DFT results

HSEsol+SOC predicts that BaZrSe3 [Pm-3m] has a theoretical minimum direct band gap of 0.893 eV.